Y3Ni19B10 in C2/m was studied in revTPSS, where its magnetic moment per atom equals 0.00 μB/atom.
NiCdBi in F-43m was studied in r²SCAN, where its magnetic moment per atom equals 0.00 μB/atom.
Within r²SCAN, LaRhTeO6 in P-31c is found to have a magnetic moment per atom of 0.00 μB/atom.
Within LDA, CdAlAsSe in R3m is found to have a magnetic moment per atom of 0.00 μB/atom.
Within r²SCAN, Zn8OsTa7O28 in P1 (remark: the magnetic order is undecided) is found to have a magnetic moment per atom of 0.07 μB/atom.
Within r²SCANh, Si2Te in Cmcm is found to have a magnetic moment per atom of 0.00 μB/atom.
Mg2IrCu3 in R-3m was studied in GGA-PBEsol, where its magnetic moment per atom equals 0.00 μB/atom.
Within GGA-PBEsol, La3Ru8B6 in Fmmm is found to have a magnetic moment per atom of 0.00 μB/atom.
Within r²SCAN+rVV10, GaGeSb in P-3m1 is found to have a magnetic moment per atom of 0.00 μB/atom.
Sc3Fe2Si3 in Cmcm was studied in r²SCAN, where its magnetic moment per atom equals 0.00 μB/atom.
Mn5Ge3 in P63/mcm was studied in r²SCAN, where its magnetic moment per atom equals 1.93 μB/atom. Measurements on Mn5Ge3 (P63/mcm) find a saturation moment per atom of 1.56 μB (hexagonal Mn5Si3 (D8_8) type, earlier measurement).
Hf3Tl in I4/mmm was studied in r²SCAN, where its magnetic moment per atom equals 0.00 μB/atom.